SevenNet-0 (machine-learned potential) gives Ge2 Hf1 O8 Zr1 (I-4m2, #119) a V/N of 12 Å3/atom.